| formula | symmetry | functional | result |
|---|---|---|---|
| Al3K4Si3O12Cl sodalite | - | diffusion Monte Carlo on cohesion (with LDA's fixed nodes) | diffusion Monte Carlo cohesive energy 5.72 eV per atom |
| Al3ZnHf2 | No. 166 | r2SCAN | average volume per atom 16.7 Å3/atom |